First-principles data

| Formula | System | Theory | Remark | Result |
|---|---|---|---|---|
| a free-standing (001) film of 6 cation layers cut from θ (C2/m) Al2O3 | indexed on a 11.8 × 2.9 × 5.6 Å cell, in-plane lattice relaxed, with areas as cut, bare | r²SCAN+rVV10 | this method missed its lab check | change from the bulk in the spacing between cation layers 1 and 2 (counted from the surface, mean of both faces) 1.7 %; change from the bulk in the spacing between cation layers 2 and 3 (counted from the surface, mean of both faces) 2.1 %; change from the bulk in the spacing between cation layers 3 and 4 (counted from the surface, mean of both faces) 0.7 % |
| freestanding Hf0.5Zr0.5O2 membrane with (112) faces and 8 cation layers, derived from the tetragonal P42/nmc polymorph | indexed using lattice parameters 3.6, 3.6 and 5.2 Å, alternating planes of hafnium and zirconium, uptake of 1 HCl per 37 Å² cell on each face | r²SCAN+rVV10 | not checked against measurements; it may have no barrier to the lower form; sensitive to the arrangement of H; only metastable | change from the bulk in the spacing between cation layers 1 and 2 (counted from the face with the higher vacuum level) -7.8 %; change from the bulk in the spacing between cation layers 2 and 3 (counted from the face with the higher vacuum level) 4.4 %; change from the bulk in the spacing between cation layers 3 and 4 (counted from the face with the higher vacuum level) 0.1 %; change from the bulk in the spacing between cation layers 4 and 5 (counted from the face with the higher vacuum level) -0.3 %; change from the bulk in the spacing between cation layers 5 and 6 (counted from the face with the higher vacuum level) 0.4 %; change from the bulk in the spacing between cation layers 6 and 7 (counted from the face with the higher vacuum level) 2.3 % |